{"compound": "Nb3Ga", "space_group": "Pm-3m", "method": "PBEsol", "remark": "doubtful: the cell is unstable against strain in DFT", "stiffness matrix element C11 [GPa]": 122.4, "stiffness matrix element C12 [GPa]": 200.9, "stiffness matrix element C44 [GPa]": 74.80}